Computed values

| crystal | space group | case | functional | mean electron mass [electron masses] |
|---|---|---|---|---|
| trigonal Ag2AlGaS4 | #156 | superlattice with 3/3 periodicity | r²SCAN | 0.43 |
| rhombohedral ZnHfO3 | #161 | - | MS-B86bl | 0.39 |